Simulation summary

At the r2SCAN meta-GGA level, CaRh2Ge2 (I4/mmm) shows a calculated density of 7.27 g cm⁻³, a decomposition energy (negative if stable) of -110 meV atom⁻¹, a cohesion energy of 5.01 eV/atom and a density of states at the Fermi energy of 0.27 per eV per atom.
At the HSE06 hybrid DFT level, CsGeBrCl2 (Cm) shows a theoretical direct band gap of 1.74 eV.
According to HSE06 hybrid DFT, RbVMoCl6 (P3m1) has a largest local moment of 2.38 μB and a μ0M of 0.00 T.
According to r2SCAN meta-GGA, Hf2Ti4ZnAl (I4/mmm) has an E_f of -0.17 eV/atom.
At the HSE06 hybrid DFT level, SrGaO(BO3) (R3) shows a theoretical direct band gap of 5.35 eV, a calculated density of 4.65 g cm⁻³ and a decomposition energy (negative if stable) of 61 meV atom⁻¹.
According to HSE06 hybrid DFT, stannite Cu2MnSnSe4 has a largest local moment of 4.42 μB, a μ0M of 0.00 T and an energy advantage of parallel spin alignment over the best alternative arrangement of -3 meV per magnetic atom.
At the r2SCAN linear response level, K2MnCl5 (P4/mmm) (transition: Néel) shows a Weiss constant θ from linear-response Jij of -262 K, a magnon bandwidth from linear-response theory of 38 meV and a magnon velocity from linear response of 27.9 km s⁻¹.
According to r2SCAN+U, MoF3 (R-3c) has a calculated density of 4.47 g cm⁻³ and a decomposition energy (negative if stable) of -287 meV atom⁻¹. Experiment gives MoF3 (R-3c) a density of 4.64 g/cm³.
At the r2SCAN meta-GGA level, PaRu2Tl (Fm-3m) shows a calculated density of 14.17 g cm⁻³, a decomposition energy (negative if stable) of 160 meV atom⁻¹, a cohesion energy of 5.46 eV/atom and a density of states at the Fermi energy of 0.29 per eV per atom.
According to r2SCAN meta-GGA, LuMn2Si2C (P4/mmm) has a magnetization M of 0.00 μB per atom.
At the HSE06 hybrid DFT level, Te15Br2Cl2 (P1) shows a theoretical direct band gap of 1.05 eV.
At the r2SCAN0 level, orthorhombic YF3 (Pnma) shows a theoretical bandgap energy of 11.64 eV.